Simulation summary

the reaction ZrF4(g) + 4 SiH2Cl2(g) → ZrSi2(s) + 2 SiF2(g) + 8 HCl(g) was studied in RPBE//rev-vdW-DF2 (remark: this method missed its lab check, putting depositions too far uphill), where its reaction energy from total electronic energies equals 8.50 eV, its reaction free energy ΔG(T = 200 °C, p_i = 1 bar for each gas) equals 5.26 eV, its reaction free energy ΔG(T = 300 °C, p_i = 1 bar for each gas) equals 4.63 eV and its reaction free energy ΔG(T = 400 °C, p_i = 1 bar for each gas) equals 4.00 eV. Within r2SCAN meta-GGA, the vacancy-Ti pair (VO–TiHf) in monoclinic HfO2 (space group P21/c, #14) (3-fold Hf-coordinated O site, mean distance 2.08 Å, total magnetic moment 0 μB for q = +2 and 1 μB for q = +1) (remark: such barriers missed their lab check, and real ones can be far lower) is found to have an electron capture barrier from Marcus theory (initial charge state +2) of 0.35 eV. Within r²SCAN on r²SCAN+rVV10 geometries, the reaction La-O + HF → La-F + H-O of one molecule with one La-O bond in amorphous phase of La2Hf2O7 (single site chosen for a low-energy product: bond length 2.28 Å, La under attack bound to 7 O, departing O bound to 3 La with angles of 91° and 147° to that bond) (remark: the same calculation in r2SCAN+rVV10 missed its lab check on reaction energies; a learned potential made the glass; other bonds change too; the search is unsure in glasses with a metal; the molecule falls apart with no barrier) is found to have a product-state energy with the free molecule plus empty glass as the zero of energy (negative = more stable) of -2.08 eV. Within HISS, a regular Si atom (as a self-trapping site) near the interface of SiO2 on Si3N4 (interface 1, depth 5.4 Å into a-Si3N4, 4 nitrogen neighbors) (remark: one site in one model; the carrier is trapped on other atoms nearby; the same calculation in HSE06 missed its lab check) is found to have an E_t − E_v (0/-1), a-Si3N4 of 3.87 eV. Ag replacing Al (AgAl) in corundum (Al2O3) (total magnetization (μB): 1 for q = +1, 2 for q = 0) was studied in r2SCAN meta-GGA, where its ΔQ (+1/0) equals 1.25 amu^½ Å and its peak atomic displacement for the +1/0 charge-state pair equals 0.09 Å. The vanadium interstitial in hafnon (HfSiO4) (minimum-energy geometry along the jump path) was studied in DFT (PBEsol) (remark: not checked against measurements), where its relaxation volume for q = +2, E_F at the VBM equals 9.2 Å^3 and its ΔV_rel (q = +2, E_F = E_C) equals 16.5 Å^3. cubic SrTiO3 (Pm-3m) with W on 12.5% of the Ti sites (2.1×10²¹ cm⁻³) (periodic array of neutral dopants, at the undoped r2SCAN lattice, no spin-orbit coupling) was studied in LAK on r²SCAN geometries (remark: the same calculation in HSE06 missed its lab check; the Fermi level is uncertain), where its height of the Fermi level above the valence band top equals 3.010 eV. Within r2SCAN meta-GGA, GeTe (space group R3m) (polar rhombohedral structure, in shear on (0001) along [-12-10], other stresses relaxed) is found to have a change in volume when sheared to 1.4% strain of 0.0 %, a change in volume when sheared to 3.5% strain of 0.3 %, a change in volume when sheared to 4.4% strain of 0.4 %, a change in volume when sheared to 5.2% strain of 0.5 % and a change in volume when sheared to 5.7% strain of 0.4 %. the product complex of the gas-phase protolysis Ir(acac)(CO)2 + (CH3)3CNH2 → Ir((CH3)3CNH)(CO)2 + Hacac (singlet; Hacac: acetylacetone (enol), acac: acetylacetonate) was studied in ωB97X-D3(BJ), where its relative entropy at 298 K and 1 bar (vs. separated reactants) equals -161.8 J/(mol K), its Ir–H distance for the extra bond between the two reactants equals 2.06 Å, its Mayer bond order for the additional inter-reactant Ir-H bond equals 0.40, its C–N distance for the extra bond between the two reactants equals 3.84 Å, its Mayer bond order for the additional inter-reactant C-N bond equals 0.12 and its q_Hirshfeld (first reactant fragment) equals 0.08 e. Within binary-encounter-Bethe (BEB) theory on G0W0 levels//ωB97X-D3(BJ), gaseous PdH2 (name: palladium dihydride) (remark: not checked against measurements; a species has a lower, rearranged form) is found to have a peak total electron-impact ionisation cross-section of 7.22 Å² and a peak position of the electron-impact ionization cross section of 77 eV. The reaction O-Cu(hfac)* + N2H4 → O-Cu(NHNH2)* + Hhfac (co-reactant's ligand exchange; following O-H* + Cu(hfac)2 → O-Cu(hfac)* + Hhfac; the grafted Cu is bonded to one O of the surface) on α-cristobalite SiO2(101) terminated by 4.9 non-geminal single silanol groups per nm² (1.63 nm² surface cell) was studied in HSE06-D3(BJ)//r²SCAN+rVV10 with a ωB97M-V cluster correction (remark: r2SCAN+rVV10 missed its lab check on barriers), where its activation energy with respect to the adsorbed reactant equals 2.18 eV, its E_TS relative to separated reactants equals 0.58 eV, its reverse activation energy from the adsorbed products equals 0.10 eV and its energetic span of the reaction path, desorption included (largest rise from any state to a later one) equals 2.18 eV. the aqueous oxidation of the Ge-Ge bond of GeH-Ge at a corner of a ten-atom cage cut from germanium and capped with H, as on a (111) face (a cluster model of germanium) by H2O2 (3 further explicit waters, etchant at 1 mol/L, one-step oxidation) was studied in r²SCAN-D4/SMD//B3LYP-D4 (remark: this method missed its lab check), where its ΔG(separated reactants → reactant complex) at 25 °C equals 25.4 kJ/mol, its free-energy barrier relative to infinitely separated reactants, 2 Ge-O bonds form, Ge-Ge breaks, O-O breaks, 4 H transfers, 25 °C equals 107.7 kJ/mol and its Gibbs free energy of the product complex relative to the separated reactants at 25 °C equals -309.8 kJ/mol.